Cu3InSe4 [I-42m, #121] by r²SCAN -> electric field gradient (EFG) Vzz at indium nuclei 0.41 ×10²¹ V/m², quadrupole asymmetry parameter for indium 0.00, magnitude of e²qQ/h at the In site 7.65 MHz, highest-frequency In NQR line 1.28 MHz, electric field gradient (EFG) Vzz at selenium nuclei 9.55 ×10²¹ V/m², quadrupole asymmetry parameter for selenium 0.27
NH4MnCl3 [P2_1/c, #14] by r2SCAN+U+rVV10 -> computed bandgap energy 4.46 eV